Calculated properties

[transition-state theory on optB88-vdW//r2SCAN+rVV10] amorphous SiO2 with 4.1 OH per 100 Å² of surface, reaction Ru(tmm)(CO)3 → Ru(tmm)(CO)2* + CO (Ru(tmm)(CO)3 = tricarbonyl(trimethylenemethane)ruthenium) at a full inhibitor layer of butanoic acid (bound by nPrCOOH + OH* → C4H7O2* + H2O; 3.4 per nm²), less one molecule per cell,, surface cell area 1.45 nm², p = 10 Pa (remark: not checked against measurements; an unconfirmed saddle; one patch of a glass that a learned potential made; the slab has a lower form; with estimated vibrations): log10 of the forward rate constant from the adsorbed state (s⁻¹) at 250 °C = -2.5